First-principles data

Within PET-OMat-S (machine-learned potential), Pd2Te2SeS [P3m1] (P3m1 order with 12% unlike pairs) (remark: doubtful: it includes the strain energy of another functional's geometry) is found to have an energy relative to the P3m1 order with 50% unlike pairs of 21.05 meV/atom.
Within GGA-PBE, TiSi₃O₈ [P6̄m2] (ordered, space group P6̄m2, 50% unlike pairs) (remark: doubtful: it includes the strain energy of another functional's geometry) is found to have an energy relative to the P3m1 order with 50% unlike pairs of 0.361 meV/atom.
Within GGA-PBEsol, ordered Na₀.₅Li₀.₅Se [P6₃/mmc] is found to have an energy relative to the P3m1 order with 50% unlike pairs of -6.700 meV/atom.